gaseous Se(NH2)(NHtBu)⁺, doublet, cation of: amido(tert-butylamido)selenium by ωB97X-D3(BJ) (remark: the ion is at best metastable) => shortest center-to-ligand Se-N distance 1.766 Å, longest center-to-ligand Se–N distance 1.794 Å, N–Se–N angle 95 deg